Calculated properties

Q: What does DFT-r2SCAN give for Li<sub>25</sub>PdTe<sub>13</sub> (space group Pmmm)?
A: The bulk elastic modulus is 28 GPa.

Task: estimate the DFT-r2SCAN result for V<sub>2</sub>ZnSi<sub>3</sub> (space group C2).
Answer: maximum local magnetic moment 0.20 μB, spontaneous magnetization 0.03 T and modulus of the electron spin polarization P(E<sub>F</sub>) 7 %

Task: estimate the r²SCANh result for Sr<sub>3</sub>YTiO<sub>6</sub> (space group R-3c).
Answer: magnetic moment 0.00 μ_B/atom

Task: estimate the DFT-r2SCAN result for BaWCu<sub>2</sub> (space group P-3m1) (remark: the magnetic order is undecided).
Answer: maximum local magnetic moment 0.04 μB, spontaneous magnetization 0.00 T and modulus of the electron spin polarization P(E<sub>F</sub>) 5 %